{"formula": "ScI₃ (scandium triiodide)", "sg": "R3̄", "xc": "r2SCAN+rVV10", "cell volume per atom [Å^3/atom]": 37.9}
{"formula": "CaHf₂HgO₆", "sg": "Pmn2₁", "xc": "r2SCANh", "theoretical E_gap [eV]": 3.12}
{"formula": "Br₂HHo", "sg": "P6₃/mmc", "xc": "HSE06", "remark": "4f levels left out", "theoretical minimum direct band gap [eV]": 4.67}
{"formula": "Co₃MoTa₂", "sg": "R3̄m", "xc": "PBE", "magnetization M [μB/atom]": 0.00}
{"formula": "RbPbBr₃ (rubidium lead tribromide)", "sg": "Pna2₁", "xc": "r2SCAN+rVV10", "E_f [eV atom⁻¹]": -1.41}
{"formula": "LiO₂Y", "sg": "R3̄m", "xc": "r2SCAN", "bulk elastic modulus [GPa]": 91}
{"formula": "F₆RuTi", "sg": "R3̄", "xc": "r2SCAN", "magnetization M [μB/atom]": 0.00}
{"formula": "CrNiO₅P", "sg": "C2/c", "case": "transition: Curie", "xc": "r2SCAN+U fit to orders", "mean-field Curie temperature from energy mapping [K]": 74, "Curie-Weiss temperature from energy mapping [K]": -46, "width of the magnon spectrum from mapping the energies of magnetic orders onto a spin model [meV]": 18, "spin stiffness D (fit to magnetic orderings) [meV Å²]": 63}
{"formula": "Pb₂Pd₃S₂", "sg": "Pmma", "xc": "PBE", "theoretical E_gap [eV]": 0.00}
{"formula": "NaCo2O4", "sg": "P-1", "xc": "r2SCAN+U", "magnetization M [μB/atom]": 0.00}
{"formula": "Co5Pd", "sg": "P-62m", "xc": "r2SCAN", "crystal density [g/cm^3]": 9.68, "E_compound − E_competing phases [meV/atom]": 67, "cohesive energy per atom [eV atom⁻¹]": 4.56, "density of states at the Fermi level [per eV per atom]": 0.84}
{"formula": "H₄Na₂Pt", "sg": "I4/mmm", "xc": "r2SCAN", "electronic contribution to the dielectric constant from r2SCAN": 3.32}